DFT results

## bare monoclinic HfO2(001), surface Hf atom (bonded to 4 O and 2 H, and to Si of the adsorbate; 0.8 Å below the adsorbate-free surface's top heavy atom) beside intact adsorbed trisilylamine, coverage 0.95 per nm²
r2SCAN+rVV10 results
remark: the surface is metastable, as it has a lower form; at best metastable, as a reacted form is lower; a bond of the surface opens
distance from Hf to its nearest bonded O neighbour: 1.90 angstrom
maximum Hf–O bond length: 2.20 angstrom
distance from Hf to its nearest bonded H neighbour: 2.03 angstrom
maximum Hf–H bond length: 2.07 angstrom
surface–adsorbate Hf–Si bond length: 2.94 angstrom